Simulation summary

compound & space group & case & theory & remark & static dielectric constant \\
\hline
monoclinic Be₂Cd₃S₄Se & Cm, #8 & - & PBEsol & - & 10 \\
orthorhombic PtRb₂S₂ & Immm, #71 & - & PBEsol & - & 9 \\
rhombohedral AlIn₂N₅Y₂ & R3̄m, #166 & shear strain of +3% between the [0001] and [112̄0] directions & PBEsol & - & 39 \\
chalcopyrite AgAlSe₂ & - & - & PBEsol & doubtful & 10 \\
β-NOTa & - & biaxial ε_∥ = +2%, (001) plane & r2SCAN & - & 28 \\
monoclinic AuCuRb₂Se₂ & C2/m, #12 & uniaxially strained by +1% along [001] & r2SCAN & - & 7 \\
trigonal O₆SnSrW & P312, #149 & - & PBEsol & - & 17 \\
monoclinic In₄O₈Sn & C2/m, #12 & uniaxially strained by -2.4% along [001] & PBEsol & doubtful & 11 \\